First-principles data

r2SCAN+rVV10 predicts that Ce-doped polar orthorhombic HfO2 (Pca2₁) with Ce on 6.25% of cation sites (Hf30Ce2O64 SQS (one configuration), (111) film strained biaxially by -1%, collective polarization reversal, anions crossing the cation planes, Pbcm-mediated) (remark: not checked against measurements) has a switching barrier of 158.2 meV per formula unit, an energy of the reversed state relative to the start, with the dopants left in place of 2.8 meV per formula unit, a spontaneous polarization (half the charge switched along c) of 68.2 μC/cm² and a spontaneous polarization (normal to the film) of 40.2 μC/cm².
HSE06-D3(BJ)//r2SCAN+rVV10 with a ωB97M-V cluster correction gives the etch step (*N)2(*NH)Ge(NH2) + HF(g) + H2O(g) → (*N)2(*NH)GeF + H2O(g) + NH3(g) (HF replacing NH2, with H2O as the proton's relay; Ge in place of the reacting Si atom) on (0001) face of beta-Si3N4 carrying 6.0 NH2 and 6.0 NH groups per square nanometer (A_cell = 1.50 nm²) (remark: r2SCAN+rVV10 missed its lab check on barriers) an activation barrier (from the adsorbed state) of 0.77 eV, a transition-state energy (relative to the separated reactants) of -0.45 eV, a reverse barrier (from the adsorbed products) of 0.83 eV and an overall barrier (largest rise from any state to a later one, desorption included) of 0.77 eV.
transition-state theory on r2SCAN+rVV10 predicts that the reaction O-H* + O-SiHCl2* → (O)2SiHCl* + HCl (later ligand exchange; following O-H* + SiHCl3 → O-SiHCl2* + HCl; the grafted Si is bonded to one O of the surface) on amorphous SiO2 surface bearing 4.1 OH groups per nm² (in-plane supercell area 1.45 nm²) (remark: this method missed its lab check on barriers; one patch of a glass that a learned potential made) has a log10 of the rate constant of crossing the barrier in s⁻¹ (100 °C) of -2.6, a log10 of the rate constant of crossing the barrier in s⁻¹ (200 °C) of 0.4, a log10 of the rate constant of crossing the barrier in s⁻¹ (300 °C) of 2.3 and a log10 of the rate constant of crossing the barrier in s⁻¹ (400 °C) of 3.7.
transition-state theory on rev-vdW-DF2//r2SCAN+rVV10 gives the reaction Si(nPr)(OMe)3 → C6H15O3Si* + H* (by C-H scission, with the H going to the surface's N; Si(nPr)(OMe)3 = trimethoxy(propyl)silane) on clean TiN (100) facet (1.16 nm² surface unit cell, gas-phase pressure of 10 Pa) (remark: this method missed its lab check on sticking probabilities; crowded by its periodic images; with estimated vibrations) a log10 of the rate constant of the reaction from the adsorbed state in s⁻¹ (250 °C) of 0.7.
r2SCAN+rVV10//rev-vdW-DF2 gives the reaction Ru(EtCp)* + O* → Ru(cyclo[C(CHCH3)CHCHCHCH])* + OH* on Ru(10-11) (remark: this method puts whole depositions too far uphill) a reaction energy (each species adsorbed separately) of 0.02 eV.
rev-vdW-DF2 gives CH3CHO on the mixed aluminum/cobalt-terminated CoAl (110) surface (remark: this method missed its lab check) an adsorption energy (negative if bound) of -1.52 eV and a formation energy (against CH4(g), H2O(g) and H2(g)) of 1.02 eV.
rev-vdW-DF2//r2SCAN+rVV10 predicts that a neutral C atom on Si's site in clean Si(001)-2×1, strained by −3.0% in its plane (A_cell = 2.22 nm²) (remark: r2SCAN+rVV10 missed its lab check; includes a rearrangement of the surface) has a segregation energy from the ninth atomic layer to the third atomic layer (under a dimer row) (negative if favourable) of -0.64 eV.
transition-state theory with Eckart tunneling on PBE0-D3(BJ)//ωB97X-D3(BJ) predicts that MoOCl4 + H2O2 → MoO(OOH)Cl3 + HCl (gas-phase protonolysis) (remark: the same calculation in ωB97M-V missed its lab check on rates) has a log10 of the rate constant in cm³ molecule⁻¹ s⁻¹ (100 °C, high-pressure limit) of -17.3, a log10 of the rate constant in cm³ molecule⁻¹ s⁻¹ (200 °C, high-pressure limit) of -16.7, a log10 of the rate constant in cm³ molecule⁻¹ s⁻¹ (300 °C, high-pressure limit) of -16.2 and a log10 of the rate constant in cm³ molecule⁻¹ s⁻¹ (400 °C, high-pressure limit) of -15.8.